Computed values

formula	symmetry	case	theory	result
CrMo$_{2}$Ta$_{3}$N$_{6}$	C2/m, no. 12	-2.25% biaxial strain in the (001) plane, other dimensions held	DFT-PBE	mean NN distance 2.133 Å; shortest N–neighbor distance in the first coordination shell 2.104 Å; maximum first-shell N–neighbour separation r$_{max}$ 2.246 Å
GeZn$_{2}$O$_{3}$	P3m1, no. 156	on the lattice of CdZn2O3	DFT-PBE	mean NN distance 2.042 Å; mean distance between the germanium site and the 4 closest atoms 2.220 Å
TaTiO$_{4}$	Pmn2$_{1}$, no. 31	+2% biaxial strain in the (100) plane, other dimensions held	DFT-PBE	mean NN distance 1.986 Å; shortest O–neighbor distance in the first coordination shell 1.939 Å; maximum first-shell O–neighbour separation r$_{max}$ 2.215 Å
Ruddlesden–Popper Ti$_{3}$La$_{2}$Li$_{2}$O$_{10}$	-	+1.5% biaxial strain in the (110) plane, other dimensions held	DFT-PBEsol	mean NN distance 1.990 Å; shortest La–neighbor distance in the first coordination shell 2.522 Å; maximum first-shell La–neighbour separation r$_{max}$ 2.887 Å
Bi$_{2}$PbSe$_{4}$	-	two-dimensional structure, +2% uniaxial strain in its plane, at right angles to a shortest lattice vector	DFT (r2SCAN)	mean NN distance 2.946 Å; z$_{max}$ − z$_{min}$ of the atomic positions 10.52 Å; shortest Pb–neighbor distance in the first coordination shell 3.062 Å; maximum first-shell Pb–neighbour separation r$_{max}$ 3.073 Å; in-plane strain perpendicular to the loading direction -0.504 %
ZrCe$_{2}$O$_{6}$	P-3m1, no. 164	+1.6% biaxial strain in the (0001) plane, other dimensions held	DFT-PBE	mean NN distance 2.280 Å; shortest O–neighbor distance in the first coordination shell 2.155 Å; maximum first-shell O–neighbour separation r$_{max}$ 2.761 Å
TiMnGa2	Cmmm	+2.25% biaxial strain in the (001) plane, other dimensions held	DFT-PBEsol	mean NN distance 2.682 Å; shortest Ga–neighbor distance in the first coordination shell 2.676 Å; maximum first-shell Ga–neighbour separation r$_{max}$ 2.804 Å
CrN	P6$_{3}$/mmc, no. 194	on the lattice of MoN	DFT-PBE	mean NN distance 2.179 Å; mean distance between the chromium site and the 6 closest atoms 2.179 Å